First-principles data

1. Sc4SSe5 (C2/m), neutral Sc vacancy (next to 1 S and 5 Se), 30-atom cell, from the pure elements: PET-OMAD-S (machine-learned potential) formation energy 5.75 eV